compound  space group  case  theory  remark  result
Ta2CrS6  P-31m  -  vdW-DF-cx  doubtful: it includes the strain energy of another functional's geometry  energy of mixing from TaS2 and CrS2 in the P-3m1 structure -39.73 meV/atom
Sn5TeSe5  P-1  S-for-Se substitution (site 1 of 3), 1 in 15  optPBE-vdW  doubtful: it includes the strain energy of another functional's geometry  substitution energy -0.12 eV
SrMgZn  P-6m2  -  GGA-PBEsol  -  calculated band gap 0.00 eV
ScCuOS  R-3m  -  r²SCAN  -  hole mass (harmonic mean over directions) 0.862 m_e
cubic perovskite strontium metasilicate  -  Ge-for-Si substitution, 1 in 8  MACE-MPA-0 (machine-learned potential)  -  substitution energy 2.67 eV
silver aluminum disulfide (AgAlS2)  P3m1  Nb-for-Ag substitution, 1 in 9  GGA-PBEsol  -  substitution energy 1.76 eV
Zr6GeBi2  P-62m  (10-10) surface, 6.6 Å film  GGA-PBEsol  -  surface energy 1.41 J/m²
MgPtAs  F-43m  neutral Mg antisite on the Pt site, 48-atom cell, from the pure elements  PBEsol+SOC  doubtful: it includes the strain energy of another functional's geometry  formation energy 1.10 eV
Cd2Hg3Zn2Te7  Cm  Se-for-Te substitution (site 3 of 7), 1 in 21  DFT-LDA  doubtful: it includes the strain energy of another functional's geometry  substitution energy -0.05 eV
PdTl2Cl6  Fm-3m  -  MACE-MPA-0 (machine-learned potential)  -  longitudinal speed of sound in a polycrystal 2.172 km/s; transverse speed of sound in a polycrystal 1.121 km/s; elastic Debye temperature 123.5 K
ordered MnClBr0.5I0.5  Cm  neutral Cl-site vacancy (site 2 of 2), 24-atom cell, from the pure elements  r²SCAN  doubtful: it includes the strain energy of another functional's geometry  formation energy 3.98 eV
TiMnIrSn  F-43m  neutral Ir antisite on the Sn site, 32-atom cell, from the pure elements  MACE-MPA-0 (machine-learned potential)  -  formation energy 0.17 eV
dirubidium manganese tetrafluoride (Rb2MnF4)  C2/m  -  r²SCAN  -  largest spin moment on one atom 4.577 μB
MgCd2Se2Te  P3m1  neutral H interstitial, 24-atom cell, from the pure elements  r2SCAN+rVV10  doubtful: it includes the strain energy of another functional's geometry  formation energy 2.08 eV
alpha-nickel(II) molybdate  -  Pt-for-Ni substitution (site 2 of 2), 1 in 4  OFR2  -  net spin moment of the cell 6 μB; largest spin moment on one atom 1.573 μB
Ba2ZnAsSb  P21/m  -  r²SCAN  -  volume 35.3 Å³ per atom